Computed values

formula & system & theory & remark & E$_{c}$,int from the path's maximum slope, forward direction [MV/cm] & homogeneous-switching coercive field from the path's steepest slope, backward [MV/cm] \\
\hline
Be-substituted polar orthorhombic HfO$_{2}$ with Be on 3.12% of cation sites and 1.56% of the O sites vacant to compensate it & (111) layer under equibiaxial strain of 0%, one Hf$_{31}$BeO$_{63}$ special quasi-random cell, domain-wall-free polarization reversal through the tetragonal phase & DFT (r2SCAN) & the same calculation in r2SCAN+rVV10 missed its lab check; the tetragonal structure is distorted; real films switch at far lower fields & 15.2 & 13.5 \\
o-ZrO$_{2}$ (Pca2_1) anion-doped with S on 6.25% of the anion sublattice & free of stress, Zr$_{32}$O$_{60}$S$_{4}$ per cell, coherent 180° polarization switching through the tetragonal (t) phase & DFT (r2SCAN) & the same calculation in r2SCAN+rVV10 missed its lab check; the tetragonal structure is distorted; real films switch at far lower fields & 18.6 & 17.7 \\
wurtzite-structure AlN containing 8.33 at.% zinc and 8.33 at.% hafnium relative to total cations & (0001) film, +1% biaxial strain, Al$_{40}$Zn$_{4}$Hf$_{4}$N$_{48}$ SQS cell, homogeneous polarization switching via the h-BN-like structure & DFT-PBEsol & the same calculation in r2SCAN+rVV10 missed its lab check; real films switch at far lower fields & 24.1 & 24.1 \\
polar orthorhombic (Pca21) ZrO$_{2}$ with Zn on 6.25% of the cation sites and Mo on 6.25% of the cation sites & 0 GPa, one Zr$_{28}$Zn$_{2}$Mo$_{2}$O$_{64}$ quasirandom supercell, spatially uniform +P to −P switching, cross-plane oxygen motion through Pbcm & DFT-PBEsol & the same calculation in r2SCAN+rVV10 missed its lab check; real films switch at far lower fields & 12.8 & 11.7 \\
polar orthorhombic (Pca21) HfO2 with Sr on 6.25% of the cation sites and compensating vacancies on 3.12% of the O sites & (111) film at -2% biaxial strain, one quasi-random Hf30Sr2O62 cell, uniform polarization reversal with the polar and spacer layers swapping roles & DFT (LDA) & the same calculation in r2SCAN+rVV10 missed its lab check; real films switch at far lower fields & 8.3 & 4.3 \\
Zn-substituted polar orthorhombic ZrO$_{2}$ with Zn on 3.12% of cation sites and 1.56% of the O sites vacant to compensate it & Zr$_{31}$ZnO$_{63}$ SQS (one configuration), (111) film strained biaxially by 0%, collective polarization reversal, anions crossing the cation planes, Pbcm-mediated & DFT (r2SCAN) & the same calculation in r2SCAN+rVV10 missed its lab check; real films switch at far lower fields & 14.6 & 14.1 \\
Be-substituted polar orthorhombic ZrO$_{2}$ with Be on 3.12% of cation sites and 1.56% of the O sites vacant to compensate it & ε = 0% (biaxial), (111) film, Zr$_{31}$BeO$_{63}$ SQS supercell, uniform P reversal, spacer and polar layers trading places & DFT (r2SCAN) & the same calculation in r2SCAN+rVV10 missed its lab check; real films switch at far lower fields & 7.1 & 8.4 \\
polar orthorhombic (Pca21) Hf0.5Zr0.5O2 & (101) film at -1% biaxial strain, one quasi-random Hf16Zr16O64 cell, uniform polarization reversal with oxygen crossing the cation planes, through Pbcm & DFT (LDA) & the same calculation in r2SCAN+rVV10 missed its lab check; real films switch at far lower fields & 15.6 & 15.7 \\
Tb-substituted polar orthorhombic ZrO$_{2}$ with Tb on 6.25% of cation sites and 1.56% of the O sites vacant to compensate it & 0 GPa, one Zr$_{30}$Tb$_{2}$O$_{63}$ quasirandom supercell, spatially uniform +P to −P switching, cross-plane oxygen motion through Pbcm & DFT (r2SCAN) & the same calculation in r2SCAN+rVV10 missed its lab check; real films switch at far lower fields & 16.1 & 14.8 \\
polar orthorhombic (Pca21) Hf$_{0.5}$Zr$_{0.5}$O$_{2}$ with Y on 12.5% of the cation sites and W on 6.25% of the cation sites & fully relaxed at zero stress, one Hf$_{13}$Zr$_{13}$Y$_{4}$W$_{2}$O$_{64}$ special quasirandom structure, uniform switching path that exchanges the polar and spacer layers & DFT (LDA) & the same calculation in r2SCAN+rVV10 missed its lab check; real films switch at far lower fields & 10.7 & 7.2 \\
o-ZrO$_{2}$ (Pca2_1) anion-doped with Se on 1.56% of the anion sublattice & zero stress, Zr$_{32}$O$_{63}$Se supercell, homogeneous switching with the polar and spacer layers exchanging roles & r2SCAN+rVV10 & this method missed its lab check; real films switch at far lower fields & 10.2 & 7.0 \\
polar orthorhombic ZrO$_{2}$ (space group 29) with a cation-site Ce fraction of 6.25% & (001) layer under equibiaxial strain of +2%, one Zr$_{30}$Ce$_{2}$O$_{64}$ special quasi-random cell, domain-wall-free polarization reversal through the tetragonal phase & DFT-PBEsol & the same calculation in r2SCAN+rVV10 missed its lab check; the tetragonal structure is no minimum here, so the path may pass by others; real films switch at far lower fields & 7.8 & 7.9 \\
polar orthorhombic (Pca21) HfO2 with Sn on 6.25% of the cation sites & (111) film at 0% biaxial strain, one quasi-random Hf30Sn2O64 cell, uniform polarization reversal with the polar and spacer layers swapping roles & DFT (LDA) & the same calculation in r2SCAN+rVV10 missed its lab check; real films switch at far lower fields & 17.1 & 17.0 \\
polar orthorhombic (Pca21) HfO2 with La on 6.25% of the cation sites and compensating vacancies on 1.56% of the O sites & (111) film at +1% biaxial strain, one quasi-random Hf30La2O63 cell, uniform polarization reversal with oxygen crossing the cation planes, through Pbcm & r2SCAN+rVV10 & this method missed its lab check; real films switch at far lower fields & 18.8 & 17.6 \\
Al,Y-codoped polar orthorhombic (Pca2_1) HfO$_{2}$ with Al on 3.12% and Y on 3.12% of the cation sites and compensating vacancies on 1.56% of the O sites & fully relaxed at zero stress, one Hf$_{30}$AlYO$_{63}$ special quasirandom structure, uniform switching path that exchanges the polar and spacer layers & r2SCAN+rVV10 & this method missed its lab check; another path to the same state is lower; real films switch at far lower fields & 16.0 & 12.5 \\
polar orthorhombic (Pca21) Hf0.5Zr0.5O2 with Zn on 3.12% of the cation sites and compensating vacancies on 1.56% of the O sites & (111) film at +2% biaxial strain, one quasi-random Zr16Hf15ZnO63 cell, uniform polarization reversal through the tetragonal structure & r2SCAN+rVV10 & this method missed its lab check; the tetragonal structure is distorted; real films switch at far lower fields & 9.6 & 6.8 \\
Al-substituted polar orthorhombic Hf$_{0.75}$Zr$_{0.25}$O$_{2}$ with Al on 6.25% of cation sites and 1.56% of the O sites vacant to compensate it & 0 GPa, one Hf$_{23}$Zr$_{7}$Al$_{2}$O$_{63}$ quasirandom supercell, spatially uniform +P to −P switching, tetragonal pathway & r2SCAN+rVV10 & this method missed its lab check; the tetragonal structure is distorted; real films switch at far lower fields & 11.1 & 7.6 \\
Pca2₁ Hf$_{0.5}$Zr$_{0.5}$O$_{2}$ with 6.25% La on cation sites and 3.12% H on anion sites & 0 GPa, one Hf$_{15}$Zr$_{15}$La$_{2}$O$_{62}$H$_{2}$ quasirandom supercell, spatially uniform +P to −P switching, tetragonal pathway & DFT (r2SCAN) & the same calculation in r2SCAN+rVV10 missed its lab check; real films switch at far lower fields & 13.1 & 7.9 \\
polar orthorhombic (Pca21) HfO$_{2}$ with Y on 6.25% of the cation sites and V on 6.25% of the cation sites & 0 GPa, one Hf$_{28}$Y$_{2}$V$_{2}$O$_{64}$ quasirandom supercell, spatially uniform +P to −P switching, cross-plane oxygen motion through Pbcm & r2SCAN+rVV10 & this method missed its lab check; real films switch at far lower fields & 14.4 & 12.9 \\
Sc-substituted polar orthorhombic HfO$_{2}$ with Sc on 6.25% of cation sites and 1.56% of the O sites vacant to compensate it & (111) layer under equibiaxial strain of +3%, one Hf$_{30}$Sc$_{2}$O$_{63}$ special quasi-random cell, domain-wall-free polarization reversal through the tetragonal phase & r2SCAN+rVV10 & this method missed its lab check; the tetragonal structure is distorted; real films switch at far lower fields & 16.9 & 18.8 \\
Be-substituted polar orthorhombic Hf$_{0.5}$Zr$_{0.5}$O$_{2}$ with Be on 3.12% of cation sites and 1.56% of the O sites vacant to compensate it & ε = -2% (biaxial), (001) film, Zr$_{16}$Hf$_{15}$BeO$_{63}$ SQS supercell, uniform P reversal, spacer and polar layers trading places & r2SCAN+rVV10 & this method missed its lab check; real films switch at far lower fields & 11.7 & 11.5 \\
Er-substituted polar orthorhombic HfO$_{2}$ with Er on 6.25% of cation sites and 1.56% of the O sites vacant to compensate it & Hf$_{30}$Er$_{2}$O$_{63}$ SQS (one configuration), (111) film strained biaxially by +2%, collective polarization reversal, anions crossing the cation planes, Pbcm-mediated & DFT (LDA) & the same calculation in r2SCAN+rVV10 missed its lab check; real films switch at far lower fields & 21.7 & 20.3 \\
polar orthorhombic (Pca21) HfO2 with Li on 6.25% of the cation sites and compensating vacancies on 4.69% of the O sites & stress-free, one quasi-random Hf30Li2O61 cell, uniform polarization reversal with oxygen crossing the cation planes, through Pbcm & DFT (LDA) & the same calculation in r2SCAN+rVV10 missed its lab check; real films switch at far lower fields & 21.4 & 18.9 \\
ferroelectric orthorhombic (Pca2_1) Hf$_{0.5}$Zr$_{0.5}$O$_{2}$ with 1.56% uncompensated oxygen vacancies (per O site) & (001) layer under equibiaxial strain of 0%, one Hf$_{16}$Zr$_{16}$O$_{63}$ special quasi-random cell, domain-wall-free polarization reversal through the tetragonal phase & r2SCAN+rVV10 & this method missed its lab check; real films switch at far lower fields & 14.4 & 14.0 \\